Computed values

With r2SCAN+rVV10 with HSE06 band edges, we obtain for CaS(100) on a Sr2NI(0001) substrate a valence-band edge of the film above that of the substrate of 0.734 eV and a conduction-band edge of the film above that of the substrate of 1.33 eV. Calculations on Pm-3m KMgF3(100) on P4/nmm LaCuOS(001) with r2SCAN+rVV10 with HSE06 band edges yield a valence-band edge of the film above that of the substrate of -5.04 eV and a conduction-band edge of the film above that of the substrate of 1.90 eV. With r2SCAN+rVV10 with HSE06 band edges, we obtain for K2SiF6(111) on a Ba5Ta4O15(0001) substrate a valence-band edge of the film above that of the substrate of -2.97 eV and a conduction-band edge of the film above that of the substrate of 2.89 eV. Calculations on KF(100) on a TaBO4(110) substrate with r2SCAN+rVV10 with HSE06 band edges yield a valence-band edge of the film above that of the substrate of -0.487 eV and a conduction-band edge of the film above that of the substrate of 2.62 eV. With r2SCAN+rVV10 with HSE06 band edges, we obtain for C2/m MgMoO4(110) on F-43m CdS(110) a valence-band edge of the film above that of the substrate of -1.83 eV and a conduction-band edge of the film above that of the substrate of 1.17 eV. With r2SCAN+rVV10 with HSE06 band edges, we obtain for P63mc ZnO(11-20) on F-43m GaP(110), fit 2 a valence-band edge of the film above that of the substrate of -2.09 eV and a conduction-band edge of the film above that of the substrate of -1.78 eV. With r2SCAN+rVV10 with HSE06 band edges, we obtain for CaF2(111) on a Nb2O5(111) substrate a valence-band edge of the film above that of the substrate of -2.00 eV and a conduction-band edge of the film above that of the substrate of 3.39 eV. Calculations on Fm-3m SrTe(100) on P213 OsSi(100) with r2SCAN+rVV10 with HSE06 band edges yield a valence-band edge of the film above that of the substrate of -0.734 eV and a conduction-band edge of the film above that of the substrate of 0.669 eV.